DFT results

[rev-vdW-DF2] *MoO2(C2H5)I → *MoO2(C2H4)I + *H over Mo(110): stretched C-H bond length in the TS geometry (bond breaking) = 1.48 Å, ν_imag of the transition state (magnitude, slab frozen) = 813 1/cm, net Bader charge of the adsorbate at the transition state = -2.58 e, change in forward activation energy on including zero-point energy = -0.17 eV
[rev-vdW-DF2] the reaction CH3N(CH)CH2* → CH3N(CH)CH* + H* on Ni(111): stretched C-H bond length in the TS geometry (bond breaking) = 1.67 Å, ν_imag of the transition state (magnitude, slab frozen) = 828 1/cm, net Bader charge of the adsorbate at the transition state = -0.47 e, change in forward activation energy on including zero-point energy = -0.16 eV
[rev-vdW-DF2] the reaction CH3OH* → CH2OH* + H* on Al-terminated Al3Ta(110): stretched C-H bond length in the TS geometry (bond breaking) = 1.49 Å, ν_imag of the transition state (magnitude, slab frozen) = 1371 1/cm, net Bader charge of the adsorbate at the transition state = -0.80 e, change in forward activation energy on including zero-point energy = -0.17 eV
[rev-vdW-DF2] CH3C* + O* → CH2C* + OH* on Ru(10-11): stretched C-H bond length in the TS geometry (bond breaking) = 1.58 Å, length of the forming H-O bond in the transition state = 1.14 Å, ν_imag of the transition state (magnitude, slab frozen) = 1152 1/cm, net Bader charge of the adsorbate at the transition state = -1.17 e, change in forward activation energy on including zero-point energy = -0.16 eV
[rev-vdW-DF2] the reaction CH* + O* → OH* + C* on Ir(211): stretched C-H bond length in the TS geometry (bond breaking) = 1.44 Å, length of the forming H-O bond in the transition state = 1.15 Å, ν_imag of the transition state (magnitude, slab frozen) = 1104 1/cm, net Bader charge of the adsorbate at the transition state = -0.92 e, change in forward activation energy on including zero-point energy = -0.11 eV
[rev-vdW-DF2] N(CH3)2* dissociation to CH3NCH2* + H* on the NiAl(110) surface exposing both Al and Ni: stretched C-H bond length in the TS geometry (bond breaking) = 1.56 Å, ν_imag of the transition state (magnitude, slab frozen) = 978 1/cm, net Bader charge of the adsorbate at the transition state = -1.09 e, change in forward activation energy on including zero-point energy = -0.15 eV
[rev-vdW-DF2] the reaction cyclo[CCH(O)CH2CH2CCHCH2CH2]* + O* → cyclo[CCH(O)CH2CH2CCHCH2CH]* + OH* on Rh(211): stretched C-H bond length in the TS geometry (bond breaking) = 1.43 Å, length of the forming H-O bond in the transition state = 1.34 Å, ν_imag of the transition state (magnitude, slab frozen) = 1581 1/cm, net Bader charge of the adsorbate at the transition state = -1.30 e, change in forward activation energy on including zero-point energy = -0.10 eV
[rev-vdW-DF2] CHCHCCCH* dissociation to CHCHCCC* + H* on the NiSi(111) surface exposing both Ni and Si: stretched C-H bond length in the TS geometry (bond breaking) = 1.49 Å, ν_imag of the transition state (magnitude, slab frozen) = 1270 1/cm, net Bader charge of the adsorbate at the transition state = -3.03 e, change in forward activation energy on including zero-point energy = -0.15 eV
[rev-vdW-DF2] CH2CC* dissociation to CHCC* + H* on the CoAl(110) surface exposing both Al and Co: stretched C-H bond length in the TS geometry (bond breaking) = 1.62 Å, ν_imag of the transition state (magnitude, slab frozen) = 772 1/cm, net Bader charge of the adsorbate at the transition state = -1.61 e, change in forward activation energy on including zero-point energy = -0.14 eV
[rev-vdW-DF2] loss of H from cyclo[CH2CH2CHCHCH](a) to yield CpH(a) + H(a) on RuAl (Al-terminated (100) surface): stretched C-H bond length in the TS geometry (bond breaking) = 1.52 Å, ν_imag of the transition state (magnitude, slab frozen) = 1258 1/cm, net Bader charge of the adsorbate at the transition state = -1.32 e, change in forward activation energy on including zero-point energy = -0.17 eV
[rev-vdW-DF2] scission of HCHO* into HCO* and H* on the (011) face of PtSi terminated by Si (axes b < a < c): stretched C-H bond length in the TS geometry (bond breaking) = 1.68 Å, ν_imag of the transition state (magnitude, slab frozen) = 819 1/cm, net Bader charge of the adsorbate at the transition state = -1.14 e, change in forward activation energy on including zero-point energy = -0.16 eV
[rev-vdW-DF2] reaction CH* → C* + H* on Si-terminated C54-TiSi2(111): stretched C-H bond length in the TS geometry (bond breaking) = 1.61 Å, ν_imag of the transition state (magnitude, slab frozen) = 1221 1/cm, net Bader charge of the adsorbate at the transition state = -2.22 e, change in forward activation energy on including zero-point energy = -0.15 eV
[rev-vdW-DF2] CH3CH(CH3)CH3* dissociation to CH3CH(CH2)CH3* + H* on the Al3Sc(111) surface exposing both Al and Sc: stretched C-H bond length in the TS geometry (bond breaking) = 1.66 Å, ν_imag of the transition state (magnitude, slab frozen) = 1005 1/cm, net Bader charge of the adsorbate at the transition state = -0.84 e, change in forward activation energy on including zero-point energy = -0.19 eV
[rev-vdW-DF2] *CH3CH2CHC → *CH3CHCHC + *H on CoSi2(111) (Si-terminated): stretched C-H bond length in the TS geometry (bond breaking) = 1.77 Å, ν_imag of the transition state (magnitude, slab frozen) = 595 1/cm, net Bader charge of the adsorbate at the transition state = -1.19 e, change in forward activation energy on including zero-point energy = -0.16 eV
[rev-vdW-DF2] CH3C(O)NCH* + O* → CH3C(O)NC* + OH* on Cu(111): stretched C-H bond length in the TS geometry (bond breaking) = 1.36 Å, length of the forming H-O bond in the transition state = 1.25 Å, ν_imag of the transition state (magnitude, slab frozen) = 1395 1/cm, net Bader charge of the adsorbate at the transition state = -1.06 e, change in forward activation energy on including zero-point energy = -0.15 eV
[rev-vdW-DF2] CH3CH(CH3)NC(CH3)NC(CH2)CH3* dissociation to CH3CH(CH3)NC(CH3)NC(CH)CH3* + H* on the CoSi(100) surface exposing both Co and Si: stretched C-H bond length in the TS geometry (bond breaking) = 1.90 Å, ν_imag of the transition state (magnitude, slab frozen) = 336 1/cm, net Bader charge of the adsorbate at the transition state = -1.02 e, change in forward activation energy on including zero-point energy = -0.15 eV